DFT results

DFT (r2SCAN) run on SrPbHgO2Cl2 (Cm) finished: bulk modulus = 43 GPa